Calculated properties

crystal; symmetry; system; theory; DOS near EF (about ±0.4 eV) [states/eV per atom]
VCo3Si5; I-4m2; Pt substituting for Co (next to 8 Si), 1 in 12; DFT-PBEsol; 0.326
L12 Pt3In; -; Cu-on-In substitution (Cu_{In}), 1/8 substitution; r2SCAN+SOC; 0.736